First-principles data

1. ScFeSrO$_4$ (C2/m): r2SCAN+U+rVV10 density 5.02 g/cm³
2. VMo2C2 (Cmcm): r2SCAN density 8.22 g/cm³, cohesive energy 6.46 eV/atom, states at Fermi level 0.51 per eV per atom
3. Pd$_{12}$CoB$_6$ (R$\bar{3}$): r2SCAN density 9.55 g/cm³, energy above competing phases 169 meV/atom, cohesive energy 4.90 eV/atom, states at Fermi level 0.29 per eV per atom
4. MoLa$_2$O$_5$ (I4/m): PBE density 6.13 g/cm³, energy above competing phases 34 meV/atom, cohesive energy 6.69 eV/atom
5. FeCrCeB$_6$ (Imm2): r2SCAN density 6.32 g/cm³, energy above competing phases 9 meV/atom, cohesive energy 6.00 eV/atom, states at Fermi level 0.44 per eV per atom
6. InPd (Fm$\bar{3}$m): r2SCAN density 9.19 g/cm³, energy above competing phases 251 meV/atom, cohesive energy 3.57 eV/atom, states at Fermi level 0.37 per eV per atom
7. Sn$_2$FeF$_6$ (C2): r2SCAN+U density 4.61 g/cm³, energy above competing phases 50 meV/atom
8. (Br2)(Cl2)(ICl3) (P1): rev-vdW-DF2 density 3.14 g/cm³
9. CuTe$_2$Cl (P2$_1$/c): PBE density 4.78 g/cm³, energy above competing phases -42 meV/atom, cohesive energy 2.73 eV/atom
10. Na$_5$RbO$_3$ (P4/nmm): r2SCAN density 3.03 g/cm³, energy above competing phases 4 meV/atom, cohesive energy 2.93 eV/atom
11. InCs$_6$As$_3$ (P2$_1$/m): PBE density 4.42 g/cm³, cohesive energy 1.94 eV/atom
12. NbTi$_8$N (Cmcm): r2SCAN density 5.07 g/cm³, cohesive energy 5.27 eV/atom, states at Fermi level 0.743 per eV per atom
13. Ra$_2$Fr$_3$SbBr$_4$ (P4/mmm): r2SCAN+rVV10 density 6.45 g/cm³, energy above competing phases 52 meV/atom
14. La2Pt2Sb (Immm): r2SCAN density 10.66 g/cm³, energy above competing phases 84 meV/atom, cohesive energy 5.58 eV/atom, states at Fermi level 0.76 per eV per atom
15. β′-molybdenum trioxide: r2SCAN+U density 4.47 g/cm³, energy above competing phases -38 meV/atom [lab value: MoO3 (orthorhombic, Pnma): density 4.692 g/cm³]
16. HgAuPd (P4mm): r2SCAN density 15.87 g/cm³, energy above competing phases 41 meV/atom, cohesive energy 2.78 eV/atom, states at Fermi level 0.28 per eV per atom